hafnium trisulphide (HfS₃) (P2₁/m), Lu_Hf, 1-in-8 replacement by PET-OMat-S+D3(BJ) (machine-learned potential) → ΔE_sub 0.11 eV
Mo₂GaC MAX phase (P6₃/mmc), Ru_Mo, 1-in-16 replacement by DFT (PBEsol) → ΔE_sub 0.81 eV